r²SCAN+rVV10 run on clean α-Al₂O₃(0001), surface O atom (bonded to 3 Al, and to Ta of the adsorbate; level with the adsorbate-free surface's top heavy atom; one of 3 alike) beside intact adsorbed TaCl5, coverage 0.73 per nm² finished: minimum O–Al bond length = 1.80 Å, longest O–Al bond = 2.03 Å, surface–adsorbate O–Ta bond length = 2.17 Å